When Cs₂RbCl₃ [P-3m1] is calculated with r²SCAN+rVV10, the density is 3.23 g/cm³, the energy above competing phases is 30 meV/atom and the cohesive energy is 3.34 eV/atom.
We ran r²SCAN+rVV10 on Ag₂BeCl₄ [I-42m] and found that its density is 3.55 g/cm³, its energy above competing phases is 51 meV/atom and its cohesive energy is 3.28 eV/atom.
When CoGaAl2O6 [R3] is calculated with r²SCAN+U, the density is 5.26 g/cm³ and the energy above competing phases is 38 meV/atom.
When NiTaTe2 [Pmna] is calculated with r2SCAN, the density is 8.66 g/cm³, the energy above competing phases is 4 meV/atom, the cohesive energy is 4.71 eV/atom and the states at Fermi level is 0.43 per eV per atom.
When KTl₂Cl₆ [Fd-3m] is calculated with r²SCAN+rVV10, the density is 3.30 g/cm³, the energy above competing phases is 178 meV/atom, the cohesive energy is 2.60 eV/atom and the states at Fermi level is 0.07 per eV per atom.
When Li₂GeTcO₅ [P4/nmm] is calculated with r²SCAN+rVV10, the density is 4.65 g/cm³, the energy above competing phases is 104 meV/atom and the cohesive energy is 5.06 eV/atom.
When Y8Rh3Si8 [Pm] is calculated with r2SCAN, the density is 5.27 g/cm³, the energy above competing phases is 61 meV/atom, the cohesive energy is 5.51 eV/atom and the states at Fermi level is 0.47 per eV per atom.
We ran r²SCAN+U on GaCrV2O6 [R3] and found that its density is 5.33 g/cm³ and its energy above competing phases is 21 meV/atom.
We ran r2SCAN on SrIrO₄ [P2/c] and found that its density is 6.75 g/cm³, its energy above competing phases is 40 meV/atom and its cohesive energy is 4.97 eV/atom.
When Lu₂Bi₂Hf₃S₁₂ [P1] is calculated with r²SCAN+rVV10, the density is 6.06 g/cm³, the energy above competing phases is 52 meV/atom and the cohesive energy is 5.29 eV/atom.
When Sr2YTaO6 [I4/m] is calculated with r2SCAN, the density is 6.36 g/cm³, the energy above competing phases is 16 meV/atom and the cohesive energy is 6.73 eV/atom.
When ZnPt(CN)₂ [Cmc2₁] is calculated with r2SCAN, the density is 5.35 g/cm³, the energy above competing phases is 294 meV/atom and the cohesive energy is 5.25 eV/atom.
When Rb5Ni2Pd3F15 [P63/mmc] is calculated with r²SCAN+U, the density is 4.97 g/cm³ and the energy above competing phases is 5 meV/atom.
When Sr₂VO₃Cl [Pmmn] is calculated with r²SCAN+U+rVV10, the density is 4.69 g/cm³.
When Mg₃Ti₄V₂N₉ [I4₁/a] is calculated with r2SCAN, the density is 4.79 g/cm³, the energy above competing phases is 17 meV/atom, the cohesive energy is 5.79 eV/atom and the states at Fermi level is 0.15 per eV per atom.
When CsCuO [I4/mmm] is calculated with r2SCAN, the density is 4.80 g/cm³, the energy above competing phases is -52 meV/atom and the cohesive energy is 3.54 eV/atom.
We ran r²SCAN+U on K2AgFeF6 [Fm-3m] and found that its density is 3.75 g/cm³ and its energy above competing phases is 17 meV/atom.
We ran r2SCAN on TaV₃Ru₂B₄ [Amm2] and found that its density is 9.18 g/cm³, its energy above competing phases is 112 meV/atom, its cohesive energy is 6.59 eV/atom and its states at Fermi level is 0.79 per eV per atom.
When dicobalt trioxide (Co₂O₃) [Pm] is calculated with r²SCAN+U, the density is 5.70 g/cm³ and the energy above competing phases is 174 meV/atom. In the lab, Co2O3 (phase not stated) shows a density of 5.2 g/cm³.
When lithium manganese dioxide (LiMnO₂) [P2₁/c] is calculated with PBEsol, the density is 4.50 g/cm³. As measured, LiMnO2 (orthorhombic, Pmmn) has a density of 4.2 g/cm³.
When LiVF₃ [I4₁22] is calculated with r2SCAN, the density is 2.32 g/cm³, the energy above competing phases is 197 meV/atom and the cohesive energy is 4.67 eV/atom.
When SrGe(BO3)2 [P21/c] is calculated with r2SCAN, the density is 4.25 g/cm³, the energy above competing phases is 67 meV/atom and the cohesive energy is 6.05 eV/atom.
When Ta₃W₂C₄ [R-3m] (no spin) is calculated with r2SCAN, the density is 15.32 g/cm³, the cohesive energy is 8.25 eV/atom and the states at Fermi level is 0.325 per eV per atom.
When Ruddlesden-Popper SrLa₂Al₂O₇ [I4/mmm] is calculated with r2SCAN, the density is 6.09 g/cm³, the energy above competing phases is 5 meV/atom and the cohesive energy is 6.57 eV/atom.
When HfPd₄Pt₄ [I4/mmm] is calculated with r2SCAN, the density is 16.47 g/cm³, the energy above competing phases is 7 meV/atom, the cohesive energy is 5.57 eV/atom and the states at Fermi level is 1.11 per eV per atom.
When CsRbI₂ [R-3m] is calculated with PBE, the density is 3.47 g/cm³, the energy above competing phases is 2 meV/atom and the cohesive energy is 2.57 eV/atom.
When FeBe₄Al [F-43m] is calculated with r2SCAN, the density is 3.63 g/cm³, the energy above competing phases is -48 meV/atom, the cohesive energy is 4.10 eV/atom and the states at Fermi level is 0.26 per eV per atom.
We ran PBE on Cs₂MnS₂ [Ibam] and found that its density is 3.84 g/cm³, its energy above competing phases is -38 meV/atom and its cohesive energy is 3.31 eV/atom.
We ran r²SCAN+U on Ba₂AgFeO₆ [Fm-3m] and found that its density is 6.72 g/cm³ and its states at Fermi level is 0.323 per eV per atom.
We ran r²SCAN+U on NiCr(BO₃)₂ [R-3] and found that its density is 4.38 g/cm³ and its energy above competing phases is 32 meV/atom.
When Cr₂MoN₄ [Fd-3m] is calculated with r2SCAN, the density is 5.84 g/cm³ and the cohesive energy is 5.16 eV/atom.
We ran r2SCAN on Ca₃Ni₅Ga [P-1] (no spin) and found that its density is 5.69 g/cm³, its cohesive energy is 3.82 eV/atom and its states at Fermi level is 0.404 per eV per atom.